{"formula": "anatase TiO2 co-doped with 1 Ta on Ti and 1 N on O sites per 8 formula units", "case": "minimum-energy configuration among those tried, stress σ = 0, SG Cm, ideal anatase axes a ≤ b", "xc": "DFT (PBEsol)", "remark": "not checked against measurements", "lattice constant a [Å]": 3.774, "cell length b [Å]": 3.812, "lattice constant c [Å]": 9.631, "cell volume per formula unit [Å³]": 34.64}
{"formula": "Y,Ta-codoped polar orthorhombic HfO2 (Pca2₁) with 3.12% Y and 3.12% Ta on the cation sites", "case": "zero pressure, one Hf30YTaO64 SQS", "xc": "DFT (PBEsol)", "remark": "not checked against measurements", "a [Å]": 5.233, "b-axis length [Å]": 5.023, "c [Å]": 5.048}
{"formula": "polar orthorhombic (Pca21) HfO2 with Mg on 3.12% of the cation sites and compensating vacancies on 1.56% of the O sites", "case": "(001) film, +2% biaxial strain, one Hf31MgO63 SQS", "xc": "r2SCAN+rVV10", "remark": "not checked against measurements", "a [Å]": 5.327, "b-axis length [Å]": 5.116, "c [Å]": 4.999}
{"formula": "indium-doped zinc blende GaN, 33.3 at.% on the cation sublattice", "case": "zero pressure, one Ga32In16N48 SQS", "xc": "DFT-LDA", "remark": "not checked against measurements", "a [Å]": 4.615}
{"formula": "rock salt-type Al0.83Sc0.17N:In (8.33% of cations)", "case": "zero pressure, one Al36Sc8In4N48 SQS", "xc": "r2SCAN+rVV10", "remark": "not checked against measurements", "a [Å]": 4.186}
{"formula": "180° domain boundary on (10-10) in wurtzite Ga0.667In0.333N", "case": "IDB* boundary (zigzag), random-alloy model with 216 sites, one configuration only", "xc": "r2SCAN+rVV10", "unit-cell parameter a in the single-domain state [Å]": 3.296, "c-axis lattice parameter (single domain) [Å]": 5.346}
{"formula": "wurtzite AlN with La on 8.33% of the cation sites", "case": "(0001) film at -3% biaxial strain, one quasi-random Al44La4N48 cell", "xc": "r2SCAN+rVV10", "remark": "not checked against measurements", "a [Å]": 3.084, "c [Å]": 5.171}
{"formula": "8-formula-unit perovskite BaTiO3 cell containing 1 Y and 1 Ta in place of Ti atoms", "case": "minimum-energy configuration among those sampled, fully optimized, Cm symmetry, a ≤ b ≤ c in pseudocubic notation", "xc": "r2SCAN+rVV10", "remark": "not checked against measurements", "lattice constant a [Å]": 4.041, "cell length b [Å]": 4.041, "lattice constant c [Å]": 4.142, "cell volume per formula unit [Å³]": 67.62, "avg. ∠M–X–M (X = anion linking MX₆ octahedra) [degrees]": 171.8, "maximum deviation from 90° of the angles between lattice vectors [degrees]": 0.2}